Simulation summary

* cesium sodium aluminum fluoride Cs2NaAlF6 (space group #225), on the lattice of Cs2NaFeF6: DFT-LDA mean electron mass 0.45 m_e
* lead calcium iodide Pb2CaI6 (space group #156), -0.75% biaxial strain in the (0001) plane: DFT-LDA mean electron mass 0.30 m_e
* WO3 (space group P-421m): DFT (PBE) (remark: doubtful) mean electron mass 0.36 m_e; vs measured: WO3 (P21/c): electron mass 0.9 m_e (298 K, approximate value)
* Al4BiAs2Sb (space group #160): r²SCAN+D4 mean electron mass 0.10 m_e
* scandium tantalum oxide ScTaO4 (space group #88), +1.12% shear strain between [110] and [001]: DFT (PBE) (remark: doubtful: the result may have an error that comes from the set-up or the analysis) mean electron mass 1.74 m_e
* SnSi2O6 (space group #5), at 9 GPa: WC (remark: doubtful: it relaxed to a cell whose proportions differ from the given one's by over 8%) mean electron mass 0.44 m_e
* Cr4S3Se3 (space group #146): DFT (PBEsol) (remark: doubtful: the gap is so narrow that the bands may be inverted) mean electron mass 0.28 m_e
* Sc2Se2Te, freestanding sheet, -1.5% biaxial strain in its plane: DFT (PBE) mean electron mass 0.49 m_e
* CuGaSiO4 (space group #24), at 3 GPa: r2SCAN meta-GGA mean electron mass 0.50 m_e
* chalcopyrite AgInS2 (space group I-42d): optB86b-vdW mean electron mass 0.08 m_e
* tin vanadium oxide Sn3V2O8, freestanding sheet, +3.6% biaxial strain in its plane: DFT (PBEsol) mean electron mass 1.47 m_e
* wurtzite GaP: PW91 mean electron mass 0.18 m_e; vs measured: GaP (F-43m): electron mass 0.25 m_e (n-type, cyclotron mass, B along [100], pulsed-field cyclotron resonance)
* sodium vanadium nitride Na3V6N11 (space group #100), -3% uniaxial strain along [100]: DFT (PBEsol) mean electron mass 1.64 m_e
* W2S3Se (space group #156), +1% uniaxial strain along [11-20]: PBE+D3(BJ) (remark: doubtful) mean electron mass 0.51 m_e
* GaAl7As4Sb4 (space group Cm), +3% biaxial strain in the (100) plane: optB88-vdW mean electron mass 0.09 m_e
* GeO2 (space group Ima2): DFT (PBEsol) mean electron mass 0.51 m_e